Calculated properties

DFT (LDA) predicts that NbS2 (P-3m1, trigonal) has an atomic volume of 17.6 A^3/atom.

DFT-PBEsol predicts that B20 CoSi (P2_13, cubic) (+0.5% isotropic strain within the (001) plane) has a ρ of 6.750 g cm⁻³, an average nearest-neighbor distance ⟨d_NN⟩ of 2.309 Å, a distance from silicon to the closest atom in its first coordination shell of 2.309 Å, a distance from Si to its farthest first-shell neighbor of 2.736 Å and a relative change in the (001) interplanar spacing of -0.387 %. In experiments on unstrained CoSi (P213), the density is 6.57 g/cm³.

PBE+D3(BJ) gives matlockite-type BaFI (P4/nmm) (-0.75% uniaxial strain along [110]) an elastic strain energy of 0.258 meV atom⁻¹ and a uniaxial stress (tension positive) of -0.374 GPa.

DFT-PBE predicts that Al3As2Sb (Imm2) (+1.12% shear strain between [100] and [001]) (remark: doubtful) has a harmonic average of the effective mass of holes over crystal directions of 0.205 mₑ.

DFT (LDA) gives a sheet of TaSnS4 (-1.5% uniaxial strain in its plane, at right angles to a shortest lattice vector) a vacuum work function of 5.65 eV.

DFT-HSE06 predicts that a nanosheet of ordered NbS0.5Se1.5 (remark: doubtful: this k-mesh is coarse for a metal) has a vacuum work function of 5.89 eV.

DFT-r2SCAN predicts that Ca2SnPI3 (P4/mmm) has an atomic volume of 34.2 A^3/atom.

DFT-PBE gives HfVN2 (P4/mmm, tetragonal) (remark: doubtful: it includes the strain energy of another functional's geometry) an enthalpy of formation of -1.22 eV atom⁻¹.

PET-OMat-S (machine-learned potential) predicts that Mo4Cr2CN (P-3m1, trigonal) has an enthalpy of formation of 0.14 eV atom⁻¹.

r2SCAN0 predicts that ZnLa4HgSe8 (I-4, tetragonal) has a calculated energy band gap of 3.13 eV.

rev-vdW-DF2 predicts that CoPt2NiSi2 (R3m, rhombohedral) has a calculated energy band gap of 0.00 eV.

DFT-PBEsol gives NaCl-type LaSb a ρ of 6.450 g cm⁻³, an average nearest-neighbor distance ⟨d_NN⟩ of 3.225 Å, a unit-cell edge length a of 6.451 Å and an average distance from the La site to its 6 nearest neighbors of 3.225 Å. As measured, LaSb (Fm-3m) has a = 6.475 Å (NaCl type).